## Ga$_3$I$_3$SeTe$_2$Zn$_3$ (#157)
rVV10 results
formation energy from the elements: -0.51 eV per atom